Calculated properties

formula; case; theory; remark; theoretical band gap (counting any defect levels) [eV]
B3-type Al₀.₇₅Sc₀.₂₅N:Si with cation-site occupancies of 12.5% Si and 4.17% compensating vacancies; stress-free, one quasi-random Al28Sc12Si6N48 cell; r2SCAN+rVV10; the same calculation in HSE06 missed its lab check; 2.14